First-principles data

Q: What does DFT (PBEsol) give for Ag1 As2 La2 O1 (C2/m)?
A: The avg. NN distance at the As site (2 neighbors) is 2.566 angstrom.